First-principles data

Calculations on a surface O atom (bonded to 2 Hf, and to Si of the adsorbate; 0.6 Å below the adsorbate-free surface's top heavy atom) beside intact adsorbed (3-aminopropyl)triethoxysilane on hydroxylated monoclinic HfO2(-111), with 2.3 terminal OH and 2.3 bridging OH per nm² (coverage 0.76 per nm²) with r²SCAN ΔSCF on r²SCAN+rVV10 geometries (remark: its lab check passed, but had no case like this; partly dissociated, with a bond stretched by over 18%; a bond of the surface opens) yield a core-level O 1s binding energy (from the vacuum level of the adsorbate-free surface, calibrated to one measured line) of 535.58 eV, a core-level O 1s binding-energy shift (relative to the substrate's own line) of 0.37 eV, an initial-state part of the O 1s shift (relative to the substrate's own line) of -0.12 eV and a final-state (screening) part of the O 1s shift (relative to the substrate's own line) of 0.49 eV.
With HSE06 ΔSCF on r²SCAN+rVV10 geometries, we obtain for an O atom (in C3H7O2Si; bonded to C; accepting 2 H bonds from O) of the adsorbed product of the step O-SiMe2(NMe2)* + HCOOH → O-SiMe2(O2CH)* + HNMe2 (earlier: SiMe2(NMe2)2 binds at O-H and loses NMe2 as HNMe2) on α-cristobalite SiO2(101) with 4.9 single silanols per nm² (coverage 0.61 per nm²) (remark: its lab check passed, but had no case like this; the product may have lower forms) a core-level O 1s binding energy (from the vacuum level of the adsorbate-free surface, calibrated to one measured line) of 538.82 eV and a core-level O 1s binding-energy shift (relative to the substrate's own line) of 0.87 eV.
Calculations on an O atom (bonded to 3 W of the surface) of reacted acetic acid (split into C2H4O (on W) and O (on W)) on bare W(110) slab (coverage 0.88 per nm²) with RPBE ΔSCF on r²SCAN+rVV10 geometries (remark: its lab check passed, but had no case like this; other products may be lower) yield a core-level O 1s binding energy (from the Fermi level, calibrated to one measured line) of 530.55 eV.
With PBEsol ΔSCF on r²SCAN geometries, we obtain for an O atom (bonded to 3 Al at 1.76 to 1.87 Å; 2.7 Å from the defect's centre; 3.7 Å into the amorphous Al2O3 from the electrode's outer plane) at an O vacancy (1.2 Å outside the electrode's outer plane) in a stack of Mo(110)–amorphous Al2O3–Mo(110) junction with O added at an areal density of 6.2 nm⁻² (remark: atoms' shifts narrowly missed their lab check; one small model of the interface; the stack has a lower, rebuilt form; the oxide's binding energies are probably too high) a core-level O 1s binding energy (from the Fermi level, calibrated to one measured line) of 531.67 eV.